Task: estimate the LAK on r2SCAN geometries result for an O atom (bonded to 1 In, 1 Ga and 1 Zn; 2.11 Å from the defect) at an O vacancy (charge +2; the missing O was bonded to 2 In and 2 Zn; nearest metals Zn at 2.2 Å, In at 2.4 Å, In at 2.4 Å, Ga at 3.0 Å and Zn at 3.5 Å) in InGaZnO₄ (amorphous) (remark: such values missed their lab check; a learned potential made the glass; includes a lasting rearrangement of the glass).
Answer: ¹⁷O quadrupolar coupling constant C_Q 3.18 MHz